Simulation summary

Calculations on orthorhombic AlInGa2N2As2 (Pmm2, No. 25) (superlattice with a 2 + 2 repeat) with PBEsol yield a mean bond length at the Al site for 2-fold coordination of 2.018 Å.